Computed values

When ordered W₀.₅Mo₀.₅Se₀.₅TeS₀.₅ in P3m1 is calculated with GW (G0W0@PBE) (remark: doubtful), the calculated electronic band gap is 1.0 eV. We ran GGA-PBE on a (100)-oriented Zn₂CdO₃ surface in C2 (15.3 Å thick film) and found that its calculated electronic band gap is 0.6 eV.